formula	symmetry	method	result
InZn2Au6	C2/m	r²SCAN	worst-axis ρ0λ 14.3 ×10⁻¹⁶ Ω m²
SrLaMg10	Pmmm	r²SCAN	worst-axis ρ0λ 32.6 ×10⁻¹⁶ Ω m²
RhSc3Y	Pmmn	r²SCAN	worst-axis ρ0λ 38.3 ×10⁻¹⁶ Ω m²
Pd2YbSi	Pnma	r²SCAN	worst-axis ρ0λ 30.8 ×10⁻¹⁶ Ω m²; degree of transport spin polarisation 53 %
Ir2Ga2Si	P-3m1	r²SCAN	worst-axis ρ0λ 15.1 ×10⁻¹⁶ Ω m²
Ga5Ir6Sc	Immm	r²SCAN	worst-axis ρ0λ 31.4 ×10⁻¹⁶ Ω m²
Sr5Mg2Zn	Pbam	r²SCAN	worst-axis ρ0λ 72.2 ×10⁻¹⁶ Ω m²
Cd2AgMg	Pmmn	r²SCAN	worst-axis ρ0λ 12.6 ×10⁻¹⁶ Ω m²
Pd3RhLa2Ge4	P-4m2	r²SCAN	worst-axis ρ0λ 53.6 ×10⁻¹⁶ Ω m²
Nb4VW3	Pmmm	r²SCAN	worst-axis ρ0λ 13.4 ×10⁻¹⁶ Ω m²
Pt2Ca3Sr	Pmc21	r²SCAN	worst-axis ρ0λ 38.7 ×10⁻¹⁶ Ω m²
Rh4La2Ge3As	P-4m2	r²SCAN	worst-axis ρ0λ 43.7 ×10⁻¹⁶ Ω m²
AlTiPd2	P4/mmm	r²SCAN	worst-axis ρ0λ 15.9 ×10⁻¹⁶ Ω m²
GaZn2Te4	I-42m	r²SCAN+rVV10	worst-axis ρ0λ 25.6 ×10⁻¹⁶ Ω m²
CrAgOF4	P-1	r²SCAN+U	worst-axis ρ0λ 255 ×10⁻¹⁶ Ω m²; degree of transport spin polarisation 100 %
InAu6Ca	Amm2	r²SCAN	worst-axis ρ0λ 15.6 ×10⁻¹⁶ Ω m²
Np5YP6	C2/m	r²SCAN	worst-axis ρ0λ 53.9 ×10⁻¹⁶ Ω m²; degree of transport spin polarisation -13 %
GaFe8Nb3	R3m	r²SCAN	worst-axis ρ0λ 21.5 ×10⁻¹⁶ Ω m²; degree of transport spin polarisation -11 %
Sn2RhNiBa	I-4m2	r²SCAN	worst-axis ρ0λ 25.5 ×10⁻¹⁶ Ω m²
Ni3Ge4	C2/m	r²SCAN	worst-axis ρ0λ 23.2 ×10⁻¹⁶ Ω m²
RuNiCrMo	Pmmm	r²SCAN	worst-axis ρ0λ 15.1 ×10⁻¹⁶ Ω m²
Sn4PdNiCa2	Amm2	r²SCAN	worst-axis ρ0λ 20.2 ×10⁻¹⁶ Ω m²
ZnAu6Hf2	C2/m	r²SCAN	worst-axis ρ0λ 27.0 ×10⁻¹⁶ Ω m²
Al2Ga7Zn2	C2/m	r²SCAN	worst-axis ρ0λ 13.3 ×10⁻¹⁶ Ω m²
Ca3MnN4	Pnma	r²SCAN	worst-axis ρ0λ 101 ×10⁻¹⁶ Ω m²; degree of transport spin polarisation 100 %
CaSnSb2	I4/mcm	r²SCAN+rVV10	worst-axis ρ0λ 60.7 ×10⁻¹⁶ Ω m²
Co3Fe4	C2/m	r²SCAN	worst-axis ρ0λ 9.98 ×10⁻¹⁶ Ω m²; degree of transport spin polarisation 71 %
Ce3Ir2B2N3	I4/mmm	r²SCAN	worst-axis ρ0λ 54.6 ×10⁻¹⁶ Ω m²; degree of transport spin polarisation -45 %
BiSc2P	R-3m	r²SCAN	worst-axis ρ0λ 44.2 ×10⁻¹⁶ Ω m²
Ba3Cu	P4/mmm	r²SCAN	worst-axis ρ0λ 44.6 ×10⁻¹⁶ Ω m²; degree of transport spin polarisation 15 %
TiHf2B2	Immm	r²SCAN	worst-axis ρ0λ 30.9 ×10⁻¹⁶ Ω m²
Ga2PdMg	Cmcm	r²SCAN	worst-axis ρ0λ 17.0 ×10⁻¹⁶ Ω m²